DFT (r2SCAN) run on ruthenium monoaluminide (space group Pm-3m), N interstitial, most stable site, N next to 2 Al and 4 Ru finished: N vibrational energy ħω (lowest of three modes, frozen host lattice) = 62 meV, energy quantum of the second-highest of the three localised nitrogen vibrations with the host held fixed = 62 meV, highest vibrational mode energy ħω of N (host atoms fixed) = 94 meV
DFT (r2SCAN) run on elemental ruthenium (space group P63/mmc), N diffusing interstitially, at the highest saddle for diffusion along [001], N next to 3 Ru finished: ħω of N (softer of two modes perpendicular to the path, fixed host) = 100 meV, energy ħω of the higher of the two N modes transverse to the diffusion path (frozen lattice) = 100 meV